Computed values

Compound, Case, Functional, Remark, Result
"HfO2:Ni (Pca2₁, 9.38% cation-site substitution, 4.69% of O sites vacant for charge balance)", "stress-free, one quasi-random Hf29Ni3O61 cell", r2SCAN+rVV10, not checked against measurements, a-axis lattice parameter 5.195 angstrom; b-axis lattice constant 5.011 angstrom; c lattice parameter 5.044 angstrom
wurtzite GaN with 8.33% Y on the cation sublattice, "stress-free, one quasi-random Ga44Y4N48 cell", HSE06, not checked against measurements, a-axis lattice parameter 3.239 angstrom; c lattice parameter 5.214 angstrom
wurtzite AlN with B on 4.17% of the cation sites, "(0001) film at -2% biaxial strain, one quasi-random Al46B2N48 cell", r2SCAN, not checked against measurements, a-axis lattice parameter 3.024 angstrom; c lattice parameter 4.998 angstrom
"GaN in the flat-layer P6_3/mmc-type hexagonal structure (planarity imposed), 33.3% of cation sites occupied by Dy", "stress-free, one quasi-random Ga32Dy16N48 cell", LDA, not checked against measurements, a-axis lattice parameter 3.510 angstrom; c lattice parameter 4.741 angstrom
"polar orthorhombic (Pca21) HfO2 with Si on 12.5% of the cation sites, with the dopants filling adjacent cation planes in turn, normal to the polar phase's a axis", "stress-free, Hf28Si4O64 cell", LDA, not checked against measurements, a-axis lattice parameter 5.127 angstrom; b-axis lattice constant 4.934 angstrom; c lattice parameter 4.976 angstrom
polar orthorhombic (Pca21) HfO2 with Sn on 6.25% of the cation sites, "(001) film at -2% biaxial strain, one quasi-random Hf30Sn2O64 cell", PBEsol, not checked against measurements, a-axis lattice parameter 5.129 angstrom; b-axis lattice constant 4.917 angstrom; c lattice parameter 5.113 angstrom
"Ti-substituted Al0.67Sc0.33N in the rocksalt structure (cation-site occupancy: 6.25% Ti, 2.08% compensating vacancies)", "stress-free, one quasi-random Al28Sc16Ti3N48 cell", r2SCAN+rVV10, not checked against measurements, a-axis lattice parameter 4.227 angstrom
perovskite phase of SrSnO3, "(111) film at 0% biaxial strain, space group Pnma, pseudocubic axes a ≤ b ≤ c", LDA, not checked against measurements, "cell length a 3.999 angstrom; b-axis length 4.011 angstrom; unit cell parameter c 4.011 angstrom; V_cell/Z 64.34 Å³; mean bridging-anion bond angle between neighbouring octahedra 155.7 °; maximum absolute deviation of the lattice angles α, β, γ from 90° 0.2 °"
perovskite BaTiO3 supercell of 8 formula units with 2 Ti replaced by Ta and 1 Ba removed, "lowest arrangement found, stress-free, space group Cm, pseudocubic axes a ≤ b ≤ c", PBEsol, not checked against measurements, "cell length a 3.985 angstrom; b-axis length 3.985 angstrom; unit cell parameter c 4.011 angstrom; V_cell/Z 63.69 Å³; mean bridging-anion bond angle between neighbouring octahedra 173.5 °; maximum absolute deviation of the lattice angles α, β, γ from 90° 0.2 °"
"ZrO2 doped with 12.5% Nb (cation-site basis) in the polar orthorhombic Pca2_1 phase, with 3.12% cation vacancies (cation-site basis) as charge compensation", "stress-free, one quasi-random Zr27Nb4O64 cell", PBEsol, not checked against measurements, a-axis lattice parameter 5.248 angstrom; b-axis lattice constant 5.024 angstrom; c lattice parameter 5.059 angstrom
polar orthorhombic (Pca21) ZrO2 with Te on 6.25% of the cation sites, "stress-free, one quasi-random Zr30Te2O64 cell", r2SCAN, not checked against measurements, a-axis lattice parameter 5.311 angstrom; b-axis lattice constant 5.089 angstrom; c lattice parameter 5.108 angstrom
ZB GaN containing 29.2% scandium (cation basis), "stress-free, one quasi-random Ga34Sc14N48 cell", r2SCAN+rVV10, -, a-axis lattice parameter 4.599 angstrom
perovskite BaSnO3, "(001) film at +2% biaxial strain, space group P4/mmm, pseudocubic axes a ≤ b", r2SCAN+rVV10, not checked against measurements, cell length a 4.203 angstrom; b-axis length 4.203 angstrom; unit cell parameter c 4.074 angstrom; V_cell/Z 71.98 Å³; mean bridging-anion bond angle between neighbouring octahedra 180.0 °
"AlN in the flat-layer P6_3/mmc-type hexagonal structure (planarity imposed), 4.17% of cation sites occupied by Lu", "stress-free, one quasi-random Al46Lu2N48 cell", r2SCAN, not checked against measurements, a-axis lattice parameter 3.318 angstrom; c lattice parameter 4.180 angstrom
rutile-phase TiO2 containing 1 Mg in place of Ti and 2 F in place of O per 8 formula units, "lowest arrangement found, stress-free, space group C2/m, the ideal rutile cell's axes a ≤ b", LDA, not checked against measurements, "cell length a 4.576 angstrom; b-axis length 4.576 angstrom; unit cell parameter c 2.930 angstrom; V_cell/Z 30.67 Å³; maximum absolute deviation of the lattice angles α, β, γ from 90° 1.2 °"
rutile TiO2 with 1 Si for Ti in 8 formula units, "(101) film clamped to the lattice of IrO2, space group P-1, the ideal rutile cell's axes", PBEsol, not checked against measurements, "cell length a 4.608 angstrom; b-axis length 4.472 angstrom; unit cell parameter c 2.918 angstrom; V_cell/Z 30.07 Å³; maximum absolute deviation of the lattice angles α, β, γ from 90° 0.3 °"